Simulation summary

Formula & Space group & System & Theory & Remark & Result \\
\hline
epsilon-Ag$_3$Sn & Pmmn & - & DFT (r2SCAN) & - & bulk modulus 90 GPa \\
IrSi$_3$P$_3$ & P1 & - & r2SCAN+rVV10 & - & heat of formation -0.42 eV/atom \\
(10$\bar{1}$0)-oriented Zr$_6$FeAl$_2$ surface & P$\bar{6}$2m & slab: large & DFT (r2SCAN) & - & meta-GGA (r2SCAN) adsorption energy for *F -3.125 eV \\
Fe$_7$Tc(AsO$_4$)$_8$ & Pm & - & r2SCAN+U & - & V/N 12.5 A^3/atom \\
Y$_6$FeBi$_2$ & P$\bar{6}$2m & - & DFT (r2SCAN) & - & heat of formation -0.51 eV/atom \\
(010)-oriented Mg$_7$Tl$_5$ surface & Cmmm & - & r2SCAN+rVV10 & - & workfunction 3.93 eV \\
Bi$_8$CuSi$_7$O$_{28}$ & P1 & - & DFT (r2SCAN) & the magnetic order is undecided & magnetic moment 0.07 Bohr magnetons per atom \\
(211)-oriented BiPtSe surface & P2$_1$3 & - & RPBE & - & surface energy 0.34 J/m^2 \\